PbLa₃Sb₄Se₄S₈ (101) surface (space group P1)
functional: r²SCAN+rVV10
specific surface energy: 0.45 J/m2

Sr₂PdO₃ (010) surface (space group Pmm2)
functional: r²SCAN+rVV10
specific surface energy: 0.86 J/m2

TiFe₂Co₂Ni (100) surface (space group P4/nmm)
functional: r2SCAN
specific surface energy: 2.32 J/m2

CuZrTiO₅ (001) surface (space group P2₁2₁2₁)
functional: r²SCAN+U+rVV10
specific surface energy: 1.46 J/m2

CoAlO3 (space group Pna21), (112) surface, no spin
functional: r2SCAN
remark: may be polar
specific surface energy: 2.31 J/m2

Zr₂TeI₂ (0001) surface (space group P6̄2c)
functional: r²SCAN+rVV10
specific surface energy: 0.13 J/m2

ZrTiW₂N₅ (0001) surface (space group R3m)
functional: r2SCAN
specific surface energy: 0.99 J/m2

Ta₄Rh₉Pt₇ (010) surface (space group Pm)
functional: r2SCAN
specific surface energy: 2.39 J/m2

InGaAs₂ (110) surface (space group Pmc2₁)
functional: r2SCAN
specific surface energy: 0.52 J/m2

Al4W3N8 (space group P63/mmc), (10-10) surface
functional: r2SCAN
specific surface energy: 1.97 J/m2

In3(PO4)2 (space group I-43d), (100) surface
functional: r2SCAN
specific surface energy: 0.81 J/m2

PdAg₂ (103) surface (space group I4/mmm)
functional: r²SCAN+rVV10
specific surface energy: 1.40 J/m2